Simulation summary

CCSD(T)//ωB97X-D3(BJ) predicts that the gas-phase dissociative electron attachment e⁻ + CMe4 → tBu + CH3⁻ (parent molecule: neopentane) (remark: not checked against measurements) has a thermodynamic threshold energy at 0 K of 3.65 eV.
harmonic transition-state theory on RPBE//rev-vdW-DF2 gives the surface reaction CH₂C_ads → CH₂_ads + C_ads over Co(0001) a log10(k_f/s⁻¹) at 200 °C of -4.1, a log10(k_f/s⁻¹) at 300 °C of -1.1, a log10(k_f/s⁻¹) at 400 °C of 1.0 and a log10(k_rev/s⁻¹) at 300 °C, per site at unit coverages of 6.4.
r2SCAN+rVV10 on rescaled PBEsol geometries predicts that the (3 1̄ 1) facet of Cu [Fm3̄m, no. 225] (unreconstructed (100) vicinal) (remark: not checked against measurements) has a vacuum work function of 4.49 eV.
r2SCAN+rVV10 predicts that the reaction O-H* + Mo(PhEt)2 → O-Mo(PhEt)(PhEt·H)* (Mo(PhEt)2 = bis(ethylbenzene)molybdenum) at a full inhibitor layer of (dimethylamino)trimethylsilane (bound by SiMe3(NMe2) + H* → SiC3H9* + C2H7N; 2.7 per nm²) on amorphous Al2O3 with 7.2 OH per nm² (1.11 nm² cell) (remark: not checked against measurements; a spectator ligand has slipped on or left its metal; one patch of a glass that a learned potential made; the slab has a lower form) has a transition-state level, with the zero of energy at the separated reactants of 3.49 eV, an inhibitor-induced shift in transition-state energy (inhibited minus uninhibited surface, each at its best site) of 3.22 eV and a reaction energy before product desorption, relative to the separated reactants of 2.36 eV.
HISS gives a rhodium dopant on a hafnium site in monoclinic HfO₂ (overall spin moment 1 μB when the defect charge is -2, 0 μB when it is -3, metastable arrangement when it is -3) (remark: a lower electronic state was found; such values missed their lab check) a vertical optical transition energy for electron ionization at q = -3 of 3.12 eV.
RPBE on rescaled rev-vdW-DF2 geometries predicts that outward diffusion of C at the Ru(10-10) surface (1.4 C atoms/nm², from its most stable site 2.15 to 4.3 Å deep to that up to 2.15 Å deep) has a zero-point-exclusive overall barrier height of 1.52 eV.
r2SCAN+rVV10 gives RuCp2 adsorbed on Si(110), with one H on each top Si atom (molecularly adsorbed at 0.80 per nm²) (remark: not checked against measurements) an E_slab+ads − E_slab − E_ads,free of -0.40 eV.
r²SCAN gives an O atom (bonded to 1 In, 2 Ga and 1 Zn; 3.15 Å from the defect) at interstitial H (charge -1; as H on metal; nearest metals Ga at 1.6 Å, Zn at 2.5 Å, Zn at 2.8 Å, Ga at 3.1 Å and Ga at 3.2 Å) in InGaZnO₄ quenched into the amorphous state at 270 K ps⁻¹ (remark: such values missed their lab check; a learned potential made the glass; usually not the lowest form at this charge; the sign means little, as η is near 1) a ¹⁷O NMR quadrupolar coupling parameter C_Q of -1.07 MHz and a η_Q of 0.92.
DD-PBE0 on HSE06 geometries predicts that a silicon dopant on a nitrogen site in wurtzite AlN [P6₃mc, no. 186] (charge 0, spin 1/2, about C1 symmetry, nucleus: N with 4 Al at 1.87 to 1.89 Å, 3.13 Å from the atom with the most spin) has a ¹⁴N Fermi contact hyperfine constant of 4.04 MHz, a dipolar hyperfine coupling T of ¹⁴N (A∥ = A_iso + 2T) of 1.31 MHz, an e²Qq/h (¹⁴N) of -0.57 MHz and a spin-up minus spin-down electron count in the atom's Voronoi cell of 0.025 electrons.
r²SCAN predicts that an unsupported nanowire of diameter 0.97 nm with its axis along [110], made of Ir [Fm3̄m, no. 225] (14 atoms per unit cell, T = 300 K, transport along the wire axis) (remark: not checked against measurements; magnetic here, unlike the bulk, perhaps spuriously; functionals differ widely on its moments) has a ballistic conductance G with a rigid -0.2 eV shift of the Fermi level of 17.7 G₀, a ballistic conductance G with a rigid -0.1 eV shift of the Fermi level of 17.3 G₀, a ballistic conductance G with a rigid +0.1 eV shift of the Fermi level of 15.3 G₀ and a ballistic conductance G with a rigid +0.2 eV shift of the Fermi level of 17.4 G₀.
RPBE//r2SCAN+rVV10 predicts that the reaction PH3(g) → PH2* + H* (dissociative adsorption) at the two atoms of one dimer (bare Si and bare Si) on clean 2×1 surface of pseudomorphic Si₀.₇₅Ge₀.₂₅(001) with the Si in-plane lattice parameter (in-plane strain −1.0%) (lateral cell area of 2.36 nm²) (remark: not checked against measurements; one random arrangement of the alloy) has a binding energy before reaction (negative if bound) of -0.76 eV and an energy of the product relative to the separated reactants of -1.67 eV.
ωB97M-V//ωB97X-D3(BJ) predicts that the gas-phase dissociative electron attachment e⁻ + Hdmamp → (CH3)2NCHC(CH3)2OH + H⁻ (parent molecule: 1-dimethylamino-2-methyl-2-propanol) (remark: not checked against measurements) has a thermodynamic threshold energy at 0 K of 3.13 eV.
r2SCAN + a Boltzmann size-effect model predicts that ScCu₂ [I4/mmm, no. 139] (J ∥ [100] on (001), single crystal, Fuchs-Sondheimer-type diffuse surfaces with p = 0) (remark: not checked against measurements; its bulk resistivity comes from a calculation that missed its lab check) has a 295 K resistivity of a 5 nm-thick film of 20.0 μΩ-cm, a 295 K resistivity of a 10 nm-thick film of 16.3 μΩ-cm and a 295 K resistivity of a 20 nm-thick film of 14.1 μΩ-cm.
r²SCAN gives Cl substituting for Sc at the coincidence interface of Al3Sc(111) with Ru(0001) (most stable site, one solute atom per 0.87 nm², matched at 3:13 surface cells, rotated by 16.1°, Ru strained by 2.7% and 2.7%) (remark: an idealized interface, with no sites tried inside the Ru) a distance from the Cl solute to the nearest Ru atom of 2.30 Å, a distance from the Cl solute to the nearest Al atom of 2.82 Å, a Bader charge on the Cl solute atom of -0.89 e and a Voronoi volume of the Cl solute of 16.4 Å^3.
r2SCAN + Kubo-Greenwood on PBEsol geometries gives randomly placed Si atoms on Pt sites in PtSi [Pnma] (6.0 per 100 lattice sites, or 12% of the Pt sites, atoms at rest, averaged over directions) (remark: not checked against measurements; the perfect host distorts too; part may come from the host's own distortion; many defects may have changed form on relaxing) an electrical resistivity in the T → 0 limit of 162 μΩ-cm and a ρ_res/c (c = defect concentration) of 27 μΩ cm per % of sites.
r2SCAN+rVV10 on rescaled rev-vdW-DF2 geometries predicts that Zn substituting for one Si atom at a depth of 2.1 Å in Sc-terminated ScSi(010) (axes c < a < b) (remark: the same calculation in rev-vdW-DF2 missed its lab check on pure metals; run without spin, though it may be magnetic) has a reaction energy ΔE for host + Zn(s) → Zn-substituted host + Si(s) of 0.86 eV.